Computed values

U2N3 [P-3m1], P substituting for N (4-fold site), 1 in 18 by DFT-HSE06 → total spin moment per cell 18 μB, max. atomic spin moment ms 1.442 μB
Cs₅Br₃I₂ [C2/m], neutral interstitial I, 30-site supercell by DFT-PBEsol → total spin moment per cell 1 μB, max. atomic spin moment ms 0.417 μB
K2MgH4Cr2O10 [P-1], V substituting for Cr, 1 in 6 by DFT-r2SCAN (remark: doubtful: the cell isn't fully relaxed) → total spin moment per cell 1 μB, max. atomic spin moment ms 0.520 μB
Nb₂MnTi₇Hf₂N₁₂ [Cm], near configuration by DFT-HSE06 → total spin moment per cell 8.162 μB, max. atomic spin moment ms 4.144 μB
Al₄Ga₂As₃Sb₃ [Pm], neutral As-site vacancy (site 2 of 3), 24-site supercell by DFT (LDA) (remark: doubtful) → total spin moment per cell 0.001 μB, max. atomic spin moment ms 0.000 μB
VK₂Cl₃F [Immm], Br at the Cl position (next to 1 V), substituted fraction x = 1/15 by LDA+U (remark: not the ground state) → total spin moment per cell 15 μB, max. atomic spin moment ms 2.748 μB
VAlSrO₅ [C2/c], neutral Sr-site vacancy, 32-site supercell by DFT-r2SCAN → total spin moment per cell 2 μB, max. atomic spin moment ms 0.745 μB
CuSeO4 [C2/c], neutral Se vacancy, 36-atom cell by DFT (LDA) → total spin moment per cell 1.999 μB, max. atomic spin moment ms 0.549 μB
Ba3HfSn2O9 [P-3m1], V substituting for Sn, 1 in 6 by DFT-PBEsol → total spin moment per cell 1 μB, max. atomic spin moment ms 0.824 μB
PdRaO₃ [P6₃mc], Cu at the Pd position, substituted fraction x = 1/6 by DFT-r2SCAN → total spin moment per cell 1 μB, max. atomic spin moment ms 0.582 μB
reidite (ZrSiO4) [I41/a], Au substituting for Zr, 1 in 8 by SCAN+rVV10 → total spin moment per cell 0.998 μB, max. atomic spin moment ms 0.413 μB
sulfur trioxide [P2₁/c], Fe at the S position, substituted fraction x = 1/8 by LDA+U → total spin moment per cell 2 μB, max. atomic spin moment ms 1.610 μB
K₄H₃F [Pm3̄m], S at the F position, substituted fraction x = 1/4 by DFT-r2SCAN → total spin moment per cell 0.998 μB, max. atomic spin moment ms 0.353 μB
MgMnF4 [P21/c], Br substituting for F (next to 1 Mg and 2 Mn), 1 in 24 by DFT (LDA) → total spin moment per cell 0.000 μB, max. atomic spin moment ms 4.860 μB
VCa₃N₃ [Cmcm], Pb at the vanadium position, substituted fraction x = 1/4 by DFT-PBEsol → total spin moment per cell 0.993 μB, max. atomic spin moment ms 0.268 μB
NbTaO₅ [Pm], neutral O-site vacancy (next to 2 Nb), 28-site supercell by DFT-PBEsol (remark: doubtful: the moment doesn't fit the electron count, so bands are partly filled on this k-mesh) → total spin moment per cell 0.697 μB, max. atomic spin moment ms 0.256 μB